compound; case; functional; remark; ground-state partial charge on C from Bader analysis [e]; Q_Bader of C (final state, incl. core-hole charge) [e]; gain in QTAIM electron population of the adsorbate due to the core hole (exaggerates the charge transfer); highest minus lowest initial-state C 1s core-level shift (CLS) among like atoms [eV]
bare (1̄11) surface of monoclinic HfO₂; "C atom (bonded to N and 2 C; one of 2 alike) of intact adsorbed benzotriazole, surface concentration Γ = 0.76 nm⁻²"; r2SCAN on r2SCAN+rVV10 geometries; at best metastable, as a reacted form is lower; 0.39; -0.82; 0.16; 0.33